First-principles data

Within PBEsol ΔSCF on r²SCAN geometries, interstitial H in tetragonal SrTiO3 [I4/mcm] (charge +1, atom: Sr with 1 H at 2.43 Å and 12 O at 2.57 to 3.03 Å, 2.4 Å from the defect) (remark: such values missed their lab check, which had only other elements) is found to have a ΔE_B(Sr 3d) relative to the perfect crystal of -0.07 eV.